Computed values

Formula & Symmetry & Case & Theory & Remark & Result \\
\hline
surface reaction PH(ads) → H(ads) + P(ads) on Al/Ru-terminated RuAl(110) & - & - & harmonic transition-state theory on rev-vdW-DF2 & this method missed its lab check on barriers & lg(k_fwd/s⁻¹) at 200 °C 10.1; lg(k_fwd/s⁻¹) at 300 °C 10.6; lg(k_fwd/s⁻¹) at 400 °C 10.9; log10 of the backward rate constant in site⁻¹ s⁻¹ at 300 °C and unit coverages 2.7 \\
α-cristobalite SiO2(101) with 4.9 single silanols per nm² & - & band of the O-H stretch of weakly hydrogen-bonded OH bonded to Si (one mode per cell) at the reacting site after the step O-Mo(NMe2)3* → O-MoH(NMe2)2* + MeN=CH2 (earlier: Mo(NMe2)4 binds at O-H and loses NMe2 as HNMe2), 1.6 nm² cell & r2SCAN+rVV10 & not checked against measurements; the product may have lower forms & IR intensity per cell from the dynamic dipole normal to the surface 170 km/mol \\
(Sc, N)-codoped rock-salt MgO (2 Sc replacing Mg, 2 N replacing O, 16 formula units) & - & lowest arrangement found, stress-free, space group Fmmm & DD-PBE0 on r2SCAN+rVV10 geometries & not checked against measurements & theoretical band-gap energy 6.47 eV \\
TaIr3 & Pm-3m & decohesion between adjacent (111) planes, AuCu₃-type structure, d = 2.25 Å at the cleavage plane, both halves Ir+Ta-terminated & r²SCAN & - & rigid-body separation energy E_sep at a crack opening of 0.15 Å 0.221 J/m^2; rigid-body separation energy E_sep at a crack opening of 0.3 Å 0.732 J/m^2; rigid-body separation energy E_sep at a crack opening of 0.45 Å 1.373 J/m^2; rigid-body separation energy E_sep at a crack opening of 0.51 Å 1.641 J/m^2; rigid-body separation energy E_sep at a crack opening of 0.6 Å 2.042 J/m^2; rigid-body separation energy E_sep at a crack opening of 0.8 Å 2.883 J/m^2 \\
amorphous La2Si2O7 & - & reaction La-O + H2S → La-SH + H-O of one molecule with one La-O bond, at one 2.64 Å bond picked for a low transition state and for a low product, with the attacked La bonded to 9 O, and the leaving O to 3 La at angles of 95° and 138° to the bond & PBE0-D3(BJ) on r2SCAN+rVV10 geometries & a learned potential made the glass & theoretical band gap at Γ of the host cell before the molecule is added 6.68 eV; theoretical supercell band gap at Γ with the unreacted molecule nearby 6.68 eV \\
a free-standing (0001) film of 7 cation layers cut from α (corundum, R-3c) Al2O3 & - & indexed on a 4.8 × 4.8 × 13.0 Å cell, 2×2 cell, bare, doped with 2 Ca for Al and 1 O vacancy per 78 Å² cell, dopants in the middle layers & r2SCAN+rVV10 & not checked against measurements; includes a lasting rearrangement of the host; the k-mesh can miss a band edge & depth of the valence band maximum below the higher of the two surface vacuum levels 6.37 eV; surface ionization potential on the side where the vacuum level lies lower 5.94 eV; EEA on the high-vacuum-level side of the film 1.86 eV; lower-vacuum-level-side electron affinity 1.43 eV; theoretical band-gap energy (counting any surface states) 4.51 eV \\
amorphous Ga-Zn mixed oxide with a molar Ga-to-Zn ratio of 1:5 & - & O atom (of a hydroxyl; neighbours Zn at 1.92 Å (which has 4 O), Zn at 2.07 Å (4 O), Zn at 2.09 Å (4 O); H at 0.997 Å; 1.0 Å from the defect) at interstitial H (charge +1; as a hydroxyl; nearest metals Zn at 2.3 Å, Zn at 2.4 Å, Zn at 2.5 Å, Zn at 2.7 Å and Zn at 3.0 Å) & LAK with a full core hole on r2SCAN geometries & such values missed their lab check; a learned potential made the glass & shift in the O K-edge absorption threshold with respect to the same atom without the defect 2.04 eV; ΔE_centroid (O K-edge XAS, relative to the same atom without the defect) 1.29 eV \\
wurtzite GaN & P63mc & As on N's site next to interstitial N, net spin 0 μB at charge +3 and 1 μB at charge +2 & HSE06 + one-dimensional multiphonon theory & it has rearranged away from the named sites; one charge is never the lowest (negative U); one vibration describes it poorly; from an extrapolated curve; near or past the s-wave limit, so it only shows fast capture; such values missed their lab check badly, and real capture can be far faster & direct multiphonon-emission cross section for conduction-band electron capture at 300 K, q = +3 5.5e-13 cm²; direct multiphonon-emission cross section for conduction-band electron capture at 150 K, q = +3 1.2e-12 cm²; direct multiphonon-emission cross section for conduction-band electron capture at 450 K, q = +3 3.4e-13 cm²; electron trapping coefficient at 300 K via direct multiphonon emission, trap charge state +3 prior to capture 1.4e-05 cm³/s; activation energy of the electron capture cross-section near 300 K, charge state +3 -0.03 eV \\
ferroelectric lithium metatantalate & R3c & substitutional platinum on the tantalum site & r2SCAN with HSE06 band edges & a further charge may be stable & lowest stable net charge -3 e \\
amorphous InGaZnO_x (In/Ga/Zn molar ratio 5/1/3) & - & In atom (neighbours O at 2.03, 2.12, 2.20, 2.22 and 2.25 Å; nearest metal Zn at 3.14 Å; 2.03 Å from the defect) at an O vacancy with one H 2.4 Å away (charge 0; as H on metal; the missing O was bonded to 2 In, 1 Ga and 1 Zn; the metals nearest to the vacant site are In at 2.0 Å, In at 2.0 Å, In at 2.6 Å, In at 3.3 Å and Ga at 3.5 Å) & LAK on r2SCAN geometries & not checked against measurements; a learned potential made the glass; the structure isn't a minimum in HSE06; it may ionize in a larger cell; the isotropic part lacks core polarization; this form is never the stable one in HSE06 & isotropic hyperfine constant A_iso of ¹¹⁵In 914 MHz; smallest-magnitude principal value of the ¹¹⁵In hyperfine tensor 875 MHz; intermediate-magnitude principal value of the ¹¹⁵In hyperfine tensor 878 MHz; ¹¹⁵In HFCC (largest-magnitude principal component) 989 MHz \\
β-ZrF4 (-111) surface & - & reaction Zr* + 4 F* + 3 SiH4(g) → Zr vacancy + ZrH3F(g) + 3 SiH3F(g) at a top Zr atom (originally bonded to 6 F), surface unit cell of 1.80 nm² & r2SCAN+rVV10 & this method missed its lab check on which materials etch & overall reaction energy per atom removed 6.38 eV \\
gaseous Sb(N(CH3)2)2(HCOO) & - & - & ωB97X-D3(BJ) & - & molecular dipole moment 1.70 D \\
gaseous Ir(CH3O)(acac)2 & - & acac: acetylacetonate & ωB97X-D3(BJ) & - & molecular dipole moment 3.73 D \\
a regular Si-O bond near the interface of SiO2 on Ge(001) & - & 1.8 Å into the amorphous SiO2 from interface 1, total charge 0, reaction: Si-O + H2 → Si-H + H-O & RPBE & one path at one site in one model; may include a change elsewhere in the stack; not checked against measurements & initial-state energy on the reaction path, measured from the bare neutral site and isolated H2 0.14 eV; apparent activation energy relative to the separated neutral site and gas-phase H2 2.54 eV; FS energy referenced to the separated reactants, neutral site and gas-phase H2 1.40 eV \\
Al7BN8 & Cm & substitutional arsenic on the nitrogen site, ordered alloy, 2a site coordinated by 1 B and 3 Al at an average distance of 1.83 Å & r²SCAN & a lower state may be missing & N_unpaired (q = +6) 0.0 \\
antiferrodistortive strontium titanium trioxide & - & substitutional gold on the titanium site, charge 0, spin 1/2, about C1 symmetry, nucleus: Ti with 6 O at 1.83 to 2.02 Å, 3.95 Å from the atom with the most spin & DD-PBE0 on HSE06 geometries & not checked against measurements; this charge is never the stable one; some of the distortion may be the host's own & ⁴⁷Ti quadrupolar coupling constant -19.0 MHz \\
clean Co(0001) & - & ordered monolayer of the carboxylic acid C12H24O3 (R-COOH → RCOO* + ½ H2, R = 11-hydroxyundecyl), 3.81 molecules per square nanometre, with 1 in the computational cell & BEEF-vdW on rev-vdW-DF2 geometries & not checked against measurements; uncertain by about 0.2 μB & adsorption-induced change in the spin magnetic moment of the ferromagnetic slab 0.0 μB per molecule \\
hafnium(IV) oxide & - & oxygen recoil atom, monoclinic baddeleyite, a < b < c, β = 99°, PKA site CN = 4 (Hf), N = 192 atoms, T = 0 K, recoil angle ≈ 3° to [100] and 61° to a bonded neighbor's direction, O atom 2.8 Å ahead at impact parameter 1.1 Å, E_PKA = 42.8 eV, one MD run & RPBE on r2SCAN geometries & not checked against measurements & stored energy E_stored of the displacement damage after structural relaxation 5.46 eV \\
crystalline PbF2 & Fm-3m & etch reaction PbF2(s) + NH3(g) → PbF2(NH3)(g) & HSE06-D3(BJ)//r2SCAN+rVV10 & only r2SCAN+rVV10 has a lab check's verdict & overall reaction energy per atom removed 1.55 eV \\
(0001) surface of LaF3 & - & ligand transfer F* + SnCl4 → Cl* + SnFCl3, which hands Cl to a top La atom (originally bonded to 9 F), surface unit cell of 1.33 nm² & transition-state theory on RPBE//r2SCAN+rVV10 & r2SCAN+rVV10 missed its lab check on barriers; a lower path may exist & log10 r (r in s⁻¹ per free site) from the gas phase at 1 Torr, 150 °C -19.4; log10 r (r in s⁻¹ per free site) from the gas phase at 1 Torr, 250 °C -15.7; log10 r (r in s⁻¹ per free site) from the gas phase at 1 Torr, 350 °C -13.2 \\
the fourth transition state in the aqueous cleavage of the Hf-O bond of Hf(OH)3-OTi(OH)3 (a cluster model of doped or mixed HfO2) by H2O2 (keeping its O-O bond) & - & 3 further explicit waters, etchant at 1 mol/L, a path on which the metal first binds the new group; at this point: Hf-O breaks & B3LYP-D4/C-PCM & - & Hf-O bond distance (bond to the leaving group) 2.906 Å; absolute value of the imaginary frequency 98 cm^-1 \\
non-crystalline Ga2O3 & - & O atom (bonded to 3 Ga; 2.87 Å from the defect) at an O vacancy (charge +2; the missing O was bonded to 3 Ga; nearest metals Ga at 1.9 Å, Ga at 2.2 Å, Ga at 2.9 Å, Ga at 3.0 Å and Ga at 3.2 Å) & LAK on r2SCAN geometries & such values missed their lab check; a learned potential made the glass; includes a lasting rearrangement of the glass & ¹⁷O C_Q 6.16 MHz \\
reaction CHCHC* → CHC* + CH* on Al/Cu-terminated η2-CuAl(001) (axes b < c < a) & - & - & harmonic transition-state theory on optB88-vdW//rev-vdW-DF2 & the same calculation in rev-vdW-DF2 missed its lab check on barriers; the surface itself rearranges; a much lower path may exist & lg(k_fwd/s⁻¹) at 200 °C -3.2; lg(k_fwd/s⁻¹) at 300 °C -0.4; lg(k_fwd/s⁻¹) at 400 °C 1.6; log10 of the backward rate constant in site⁻¹ s⁻¹ at 300 °C and unit coverages 1.5 \\
amorphous In-Zn mixed oxide with a molar In-to-Zn ratio of 2:1 & - & interstitial H (charge -1; with two electrons trapped on metals) & r²SCAN & not checked against measurements; a learned potential made the glass; with the core hole its sign may differ; most sites may ionize in a larger cell; some sites aren't minima in HSE06; most sites include a lasting rearrangement of the glass; most sites are probably less stable than at charge +1 & 1σ spread of the initial-state O 1s core-level shift over 33 defect sites, each averaged over O within 4 Å of the defect excluding hydroxyl O, referenced to the same atoms without the defect 0.12 eV \\